At the PET-OMat-S (machine-learned potential) level, a (10-10) slab of Hf2TiC3 (P-3m1) (d_slab = 5.5 Å) shows a surface energy of 3.37 J/m2.
At the DFT-PBEsol level, a neutral vacant aluminum site (Va_Al) (site 1 of 2) in ScAl2InO6 (R3) (periodic cell with 40 atoms) shows a net spin moment of the cell of 3 μB and a largest spin moment on one atom of 0.330 μB.
At the PET-OMat-S (machine-learned potential) level, a neutral Li-on-Sc antisite in LiCoSc2 (Fm-3m) (32-atom cell, from the pure elements) shows a formation energy of 0.96 eV.
According to PET-OMat-S (machine-learned potential), a (010) slab of Nb2AsP (Cm) (d_slab = 8.5 Å) has a surface energy of 2.35 J/m2.
At the DFT-r2SCAN level, CsRb3As4O8 (Pm) (remark: doubtful) shows an electron effective mass of 2.81 m_e.
According to rev-vdW-DF2, CuSn3O4 (P4mm) has a lattice constant a of 3.847 Å and a lattice constant c of 8.999 Å.
According to DFT-HSE06, BAlP2 (R3m) has a calculated band gap of 1.14 eV.
According to RPBE, Ge3SiO8 (C2) has a calculated widest gap near the Fermi level of 4.070 eV and a calculated gap between filled and empty levels of 4.070 eV.